Formula  Symmetry  Functional  Resistivity times mean free path, ρλ (along c) [10⁻¹⁶ Ω m²]  Poisson's ratio (Hill average)  Longitudinal speed of sound in a polycrystal [km/s]  Transverse speed of sound in a polycrystal [km/s]  Elastic Debye temperature [K]
Ga3 Ru2 Sr1  P6/mmm  DFT (PBEsol)  9.664  0.314  4.811  2.507  318.9